- amorphous 1:1:4 indium-gallium-zinc oxide, hydroxyl's O at interstitial H (charge +1): LAK with a full core hole on r2SCAN geometries (remark: such values missed their lab check; a learned potential made the glass; some sites include a lasting rearrangement of the glass) mean O K-edge absorption centroid energy of the 4 O atoms bonded to 1 In and 2 Zn (window 528–548 eV, broadening 1 eV, energy scale calibrated to the measured peak of ZnO) 539.49 eV, center of gravity of the O K-edge absorption from 528 to 548 eV (mean of the 3 sites coordinated to 3 Zn, 1 eV broadening, energy scale calibrated to the measured ZnO peak) 539.43 eV, site-averaged O K-edge onset shift ΔE_onset (15 sites, relative to the same atom in the defect-free cell) 1.86 eV, lowest value over 15 sites of the oxygen K-edge X-ray absorption onset shift, referenced to the same atom without the defect 1.25 eV, defect-induced shift of the O K-edge XAS onset for the same atom (highest of 15 sites) 2.50 eV, variability (1 SD) of the O K-edge absorption threshold shift across 15 sites 0.31 eV
- otherwise bare GaAs(110), reaction H2(g) + CH3* → H* + CH4(g) (exchange with a surface group; the molecule's H atom bonds to the surface group's C atom, and the rest of the molecule stays on the surface) at a surface Ga atom, H on an adjacent As, 1.35 nm² surface cell: transition-state theory on RPBE//r2SCAN+rVV10 (remark: not checked against measurements) lg(r/s⁻¹) per free surface site, gas → TS, 1 Torr, 400 °C -8.3, lg(r/s⁻¹) per free surface site, gas → TS, 1 Torr, 550 °C -6.2, lg(r/s⁻¹) per free surface site, gas → TS, 1 Torr, 700 °C -4.7
- Si-doped rutile TiO₂ (1 Si replacing Ti in 8 formula units), commensurately strained (110) thin film on RuO₂, film space group P1: DFT (PBEsol) (remark: not checked against measurements; for one orientation of the dopants) strain-induced energy change ΔE from the zero-stress state 115.4 meV per formula unit, average biaxial stress (+ tensile, − compressive) 9.4 GPa, in-plane strain εa imposed through the basal lattice constant (tensile > 0) -1.86 %, in-plane strain imposed via lattice parameter c (positive = tensile) 6.19 %
- Li8Pb3 (space group R-3m), r2SCAN structure: r2SCAN meta-GGA average carrier speed at the Fermi level 8.08 ×10⁵ m/s
- Cs5Cd2Tl11 (space group Amm2), r2SCAN structure, axes a < c < b: LAK + Boltzmann transport with a constant mean free path (remark: the same calculation in r2SCAN missed its lab check; so anisotropic that a polycrystal's value can lie far from the mean) nH(295 K) from the magnitude of the mean Hall coefficient 0.134 ×10²² cm⁻³, Hall mobility at 295 K normalized to a 1 nm mean free path 7.40 cm² V⁻¹ s⁻¹
- reaction Si2H6* → SiH3SiH2* + H* on Ni/Si-terminated NiSi(111) precovered with 1.9 acac per nm², 1.54 nm² cell, acac: acetylacetonate: harmonic transition-state theory on r2SCAN+rVV10//rev-vdW-DF2 (remark: the same calculation in rev-vdW-DF2 missed its lab check on clean surfaces' barriers; getting through the layer probably has a higher barrier; no saddle, as the path falls straight to the products) log₁₀ of the forward rate constant kf (s⁻¹) at 200 °C 11.1, log₁₀ of the forward rate constant kf (s⁻¹) at 300 °C 11.0, log₁₀ of the forward rate constant kf (s⁻¹) at 400 °C 11.0, log10 of the reverse rate coefficient in s⁻¹ per surface site at 300 °C, for unit coverages of the reacting species 1.6, log10 of the probability of reaction per impinging gas molecule at 300 °C, provided the layer does not block it -0.6
- an adlayer of CH3O on Ir(111), 1.03 nm² cell: rev-vdW-DF2 work function at an adsorbate density of 8.7 nm⁻² 4.09 eV, mean net charge per adsorbate from Bader analysis, coverage 8.7 per nm² -0.41 e, work function at an adsorbate density of 9.7 nm⁻² 4.13 eV, mean net charge per adsorbate from Bader analysis, coverage 9.7 per nm² -0.40 e, work function at an adsorbate density of 10.7 nm⁻² 4.11 eV, mean net charge per adsorbate from Bader analysis, coverage 10.7 per nm² -0.40 e
- gas-phase dissociative ionization e⁻ + IrCp(C2H4)(CO) → IrCp(C2H4) + CO⁺ + 2 e⁻: PBE0-D3(BJ)//ωB97X-D3(BJ) (remark: not checked against measurements) thermodynamic threshold energy at 0 K 16.79 eV
- SiO₂ on 4H-SiC(0001) and (000-1), Si atom (bonded to 3 O at 1.61 to 1.62 Å and 1 C at 1.88 Å; 1.2 Å into the amorphous SiO2 from the interface at the C face (000-1) of 4H-SiC) in a stack: PBEsol ΔSCF on HSE06 geometries (remark: atoms' shifts narrowly missed their lab check; one small model of the interface; the frozen core made Si's shifts 12% too large in test molecules; includes this model's interface dipole) Si 2p core-electron binding energy shift (ΔCEBE), with the 4H-SiC interior average set to zero 1.64 eV, initial-state contribution to the Si 2p core-level shift relative to the mean line inside the 4H-SiC 0.73 eV, core-hole screening contribution to the Si 2p shift with respect to the average line in the interior of the 4H-SiC 0.91 eV
- Ge(GeH₃)(OH)₂-GeH₃(aq), starting structure, before any attack on the bond at the dash: ωB97M-V/SMD//B3LYP-D4 Ge–Ge(leaving group) Wiberg bond index 0.93, IAO charge on the central Ge atom 0.92 e, IAO partial charge of the leaving germanium atom 0.25 e, HOMO eigenvalue -9.224 eV, energy of the lowest unoccupied molecular orbital (which may be diffuse) 0.907 eV
- gas-phase conversion of MoF₆ to Mo(SiCl₃)F₅ via silylation by SiHCl₃ with release of HF: ωB97M-V//ωB97X-D3(BJ) (remark: not checked against measurements) enthalpy of reaction at 298 K 80.7 kJ/mol, reaction Gibbs free energy (T = 100 °C, p = 1 bar) 83.4 kJ/mol, reaction Gibbs free energy (T = 200 °C, p = 1 bar) 84.8 kJ/mol, reaction Gibbs free energy (T = 300 °C, p = 1 bar) 86.2 kJ/mol, reaction Gibbs free energy (T = 400 °C, p = 1 bar) 87.6 kJ/mol
- amorphous 2:2:1 indium-gallium-zinc oxide, In atom (bonded to 6 O; 3.49 Å from the defect) at interstitial H (charge -1; as H on metal; nearest metals Ga at 1.6 Å, In at 1.9 Å, Ga at 2.7 Å, Zn at 3.1 Å and Ga at 3.2 Å): LAK on r2SCAN geometries (remark: such values missed their lab check, which had only other elements; a learned potential made the glass; usually not the lowest form at this charge) ¹¹⁵In NQCC (C_Q) -188 MHz
- polar orthorhombic ZrO₂ (space group Pca2_1) with 12.5% of the cations replaced by Al and 6.25% of the anions replaced by F, unstressed, one Zr₂₈Al₄O₆₀F₄ special quasi-random structure, single-domain, long axis labelled 1, positive 3 along the polarization relative to the fluorite parent phase: DFT-LDA (remark: not checked against measurements; the polar phase is strongly distorted; a more distorted form of the stress-free polar phase is lower) C44 71 GPa, C55 44 GPa, C66 83 GPa
- am-SiO₂ with a surface concentration of 4.1 Si-CH₃ moieties per nm², C atom (bonded to 3 H and C; one of 3 alike) of intact adsorbed AlEt3, surface coverage 0.69 nm⁻²: HSE06 ΔSCF on r2SCAN+rVV10 geometries (remark: its lab check passed, but had no case like this; one small patch, and a learned potential made the glass; at best metastable, as a reacted form is lower) C 1s core ionization energy (relative to the vacuum level of the surface with no adsorbate, calibrated using one experimental peak) 288.82 eV
- hydroxyl-terminated α-Al₂O₃(0001) at a bridging OH coverage of 15.3 nm⁻², Al atom (bonded to 3 C, and to O of the surface) of intact adsorbed AlEt3, surface coverage 0.73 nm⁻²: HSE06 ΔSCF on r2SCAN+rVV10 geometries (remark: not checked against measurements) ΔBE(Al 2p3/2) relative to Al bound to 3 C in TEAl vapor -2.31 eV
- IrSi (space group Pnma), (011) surface, outer planes as cut: Si2/Si2/Ir2/Ir2 at depths of 0.0/1.1/1.9/2.1 Å, axes: 5.6 × 3.3 × 6.3 Å: optB88-vdW//rev-vdW-DF2 (remark: not checked against measurements) surface energy σ (at mid-range chemical potentials) 2.25 J/m²
- the gas-phase dissociation B(iPr)Cl2 → B(iPr)Cl + Cl: r2SCAN-D4//ωB97X-D3(BJ) (remark: not checked against measurements) energy required to break the bond at T = 0 K 5.09 eV
- cyclo[C(CH3)(SiCl)CHCHCHCH] adsorbed on Sc/Si-terminated ScSi(010) (axes c < a < b): r2SCAN+rVV10//rev-vdW-DF2 (remark: the same calculation in rev-vdW-DF2 missed its lab check; some starts fell apart, so it may be short-lived) formation energy with CH₄(g), SiH₄(g), HCl(g) and H₂(g) as reference species 6.15 eV
- the reaction cyclo[CCCH2CH2CCHCH2CH]* → cyclo[CCCH2CH2CCCH2CH]* + H* on Ru(0001): r2SCAN+rVV10//rev-vdW-DF2 (remark: the same calculation in rev-vdW-DF2 missed its lab check) ETS − EIS, with the adsorbed reactant as initial state 0.22 eV
- gas-phase dissociative electron attachment e⁻ + MoCp2Br2 → MoCpBr2⁻ + Cp: B2GP-PLYP-D3(BJ)//ωB97X-D3(BJ) (remark: not checked against measurements) thermodynamic threshold energy at 0 K 1.39 eV
- substitutional B on the Si site at the CSL interface of B20-type CoSi(001) against O-terminated α-quartz SiO₂(0001), substitutional at the most loosely packed Si site, 1.54 nm² per solute, 8:7 supercell matching, rotation 0°, in-plane strain in SiO₂ of 2.9% and 1.8%: r2SCAN meta-GGA (remark: not checked against measurements; an idealized interface, with no sites tried inside the SiO2; the partner has distorted; the host has moments that may be an artifact; the interface was relaxed in a higher electronic state) segregation energy relative to a substitutional site in bulk CoSi (negative = favorable segregation) -0.58 eV
- amorphous 1:3:6 indium-gallium-zinc oxide, O atom (bonded to 1 In, 1 Ga and 2 Zn; 2.72 Å from the defect) at an O vacancy (charge 0; the missing O was bonded to 1 In, 1 Ga and 2 Zn; nearest metals Ga at 1.7 Å, Zn at 1.7 Å, Zn at 1.9 Å, In at 2.8 Å and Ga at 3.5 Å): r2SCAN meta-GGA (remark: not checked against measurements; a learned potential made the glass; with the core hole its sign may differ) initial-state O 1s core-level shift (CLS) from the mean O binding energy in the defect-free film 0.18 eV, initial-state O 1s core-level shift (CLS) from the same atom's binding energy in the pristine structure 0.18 eV
- CoCl₂ (101̄4), reaction Co* + TMEDA(g) → Co(TMEDA)* (TMEDA = tetramethylethylenediamine) at a top Co atom (originally bonded to 5 Cl), surface unit cell of 1.49 nm²: ωB97M-V//r2SCAN+rVV10 (remark: not checked against measurements) reaction energy of ligand uptake -1.84 eV
- amorphous In-Ga-Zn oxide (In:Ga:Zn = 1:1:2), O atom (bonded to 1 In, 1 Ga and 2 Zn at 1.85 to 2.27 Å), defect-free, quenched sample 2: LAK on r2SCAN geometries (remark: such values missed their lab check; a learned potential made the glass) electric quadrupole coupling constant C_Q of the O-17 nucleus 2.96 MHz